Computed values

Formula & Symmetry & Method & Calculated E$_{g}$ [eV] \\
\hline
RhSbO$_{4}$ & I4$_{1}$md, tetragonal & HSE06 & 2.01 \\
LaOs$_{2}$B$_{2}$ & Fddd, orthorhombic & r²SCAN & 0.00 \\
Ta$_{2}$AsSe$_{2}$ & R3m, rhombohedral & r²SCAN+rVV10 & 0.00 \\
Cu$_{2}$WTe$_{4}$ & I$\bar{4}$2m, tetragonal & HSE06 & 1.11 \\